DFT results

Formula & Symmetry & System & lab value & Method & Remark & Result \\
\hline
Ca15Ga(BO3)(SeO3)15 & P1 & - & - & r²SCANh & - & calculated density 3.95 g/cc \\
β-MgMoO$_4$ & C2/m & - & - & derived from the study of a defect (r²SCAN, against HSE06's band edges), and from the study of self-trapping (r²SCAN, with the carrier's self-interaction removed) & - & reaction energy for replacement of a hole by a proton -1.42 eV \\
LiNi$_5$Sn$_3$ & P3m1 & - & - & r²SCAN & - & E$_{form}$ -0.04 eV per atom \\
Si2N2Te & Cmc21 & - & - & derived from a search for surface states (r²SCAN) & - & semi-local surface gap normalised to the bulk value, E$_g$,surf/E$_g$,bulk 84 % \\
SrLa$_2$O$_4$ & P3m1 & - & - & r²SCAN+rVV10 & - & mean atomic volume 16.7 Å^3/atom \\
YTa(BF$_4$)$_2$F$_6$ & P422 & - & - & r²SCAN & - & magnetization M 0.00 μB/atom \\
Mg3Se2S & Immm & - & - & G0W0 from r²SCAN (with r²SCAN's spin-orbit coupling added) & - & theoretical direct QP gap (G₀W₀+SOC) 3.87 eV; theoretical offset of the smallest direct gap above the band gap in G0W0 with SOC 0.09 eV \\
CuAl$_2$PN$_4$ & Pmn2$_1$ & - & - & DD-r²SCANH with spin-orbit coupling & - & theoretical band gap 4.48 eV \\
VO2 & C2/m & - & V2O4 (alpha, P21/c): formation enthalpy -1427.2 kJ/mol (298 K) & r²SCAN+U & - & E$_{form}$ -2.44 eV per atom \\
Zr$_{16}$N$_{17}$ & P$\bar{1}$ & (104) surface & - & r²SCAN & on (104), with the saddle 0.86 eV below the gas & activation barrier E$_a$ for dissociative adsorption of H$_2$O(g) calculated with the r2SCAN functional 0.00 eV \\
TiCr$_2$B$_4$ & Immm & (110) surface & - & r²SCAN & - & surface energy per unit area 2.90 J/m2 \\
Na$_2$Li$_2$MgB$_4$ & P$\bar{3}$m1 & - & - & r²SCAN+rVV10 & - & magnetization M 0.00 μB/atom \\
Ba$_5$SrMg$_2$Si$_4$O$_{16}$ & C2 & (001) surface & - & r²SCAN & - & surface energy per unit area 0.84 J/m2 \\
Cs2Cu3Se4 & C2/m & - & - & r²SCAN & - & rigidity modulus 12 GPa; Young's modulus E 31 GPa \\
Li$_2$Sc$_3$Zr$_5$N$_9$ & P2/m & (001) surface & - & r²SCAN & - & E$_{vac}$ − E$_F$ 1.45 eV \\
Be$_{24}$C$_9$N$_4$ & I4/mmm & - & - & r²SCAN & - & mean atomic volume 7.3 Å^3/atom \\
SrCa3O2(O2)2 & P4/nmm & - & - & HSE & - & theoretical direct band gap 4.44 eV \\
Fe$_2$Pd$_5$Pt$_2$ & Cm & (310) surface & - & r²SCAN & - & surface energy per unit area 1.65 J/m2 \\
Bi3SbTe6 & R-3m & - & - & HSE & - & theoretical direct band gap 0.76 eV; theoretical band gap with SOC 0.09 eV \\
CuNi$_{15}$Th$_{16}$N$_{32}$ & I4/m & - & - & r²SCAN & - & rigidity modulus 91 GPa; Young's modulus E 234 GPa \\
Zr$_3$TiO & Pm$\bar{3}$m & - & - & r²SCAN & - & E$_{form}$ -1.16 eV per atom \\
Ba$_6$AgS$_5$ & C2/m & - & - & r²SCAN+rVV10 & - & compression modulus 41 GPa \\
BaTa$_2$O$_6$ & Fm$\bar{3}$m & - & BaTa2O6 (hexagonal, P6/mmm): density 7.65 g/cm³ (experimental density); BaTa2O6 (tetragonal, P4/mbm): band gap 3.8 eV & HSE & - & theoretical direct band gap 3.68 eV; calculated density 7.81 g/cc; energy relative to competing phases 71 meV per atom \\
ZnH(OH) & P2$_1$3 & - & - & r²SCAN & - & magnetization M 0.00 μB/atom \\
Mg$_3$Ni$_2$ & P4$_1$32 & (211) surface, non-spin-polarized & - & r²SCAN & - & E$_{vac}$ − E$_F$ 3.51 eV \\
MgIn$_2$SiAs$_4$ & I$\bar{4}$2m & neutral vacant Mg site (Va$_{\mathrm{Mg}}$), magnesium-rich environment & - & r²SCAN & - & defect formation energy 3.65 eV \\
Ba$_3$Ga$_2$WO$_9$ & P$\bar{3}$m1 & ion: H, by: interstitial, directions: 1 & - & a search for hops corrected in HSE06 (with a learned potential, which alone relaxed some or all structures) & - & E$_m$ (H_i, lowest-barrier path, HSE06) 0.33 eV \\
ScTiNb$_2$C$_3$N & P4/nmm & - & - & r²SCAN & - & calculated density 6.19 g/cc; energy relative to competing phases 33 meV per atom; E$_{coh}$ per atom 7.25 eV per atom; electronic density of states at the Fermi level N(E$_F$) 0.25 per eV per atom \\
TaVO$_5$ & P4/n & (001) surface & - & PET-MAD & - & adsorption energy of intact H$_2$O from a machine-learned potential, with geometries optimized by the same potential -0.78 eV \\
GaAlN$_2$ & Pna2$_1$ & C atom occupying a N lattice site (C$_{\mathrm{N}}$) & - & the study of a defect (r²SCAN+rVV10, against HSE06's band edges, with one trapped carrier's self-interaction removed) & - & formation energy of the defect with the Fermi level at mid-gap, under growth conditions that favour it 2.44 eV \\
YbHf$_7$O$_6$N$_6$ & Pa$\bar{3}$ & - & - & r²SCAN & - & calculated density 10.38 g/cc; energy relative to competing phases 40 meV per atom; E$_{coh}$ per atom 7.36 eV per atom \\
BaTmCuS$_3$ & Cmcm & light: sun, lifetime: 1, gap: HSE06, bands: semilocal & - & HSE06, without spin-orbit coupling & 4f levels left out & theoretical absorber band gap in the cell 2.08 eV \\